## amorphous InGaZnO4 (cooled at 3 K/ps), Zn atom (neighbours O at 1.90, 1.95, 2.03 and 2.05 Å; nearest metal In at 2.97 Å; 2.39 Å from the defect) at interstitial H (charge +1; as a hydroxyl; nearest metals Zn at 2.4 Å, Zn at 2.4 Å, In at 2.5 Å, Ga at 2.6 Å and Ga at 2.9 Å)
LAK ΔSCF on r2SCAN geometries results
remark: not checked against measurements; a learned potential made the glass; includes a lasting rearrangement of the glass; without the cell's charged background, about 0.2 eV higher per unit of positive charge
core-level Zn 2p binding-energy shift (relative to its element's mean in the defect-free film): -0.01 eV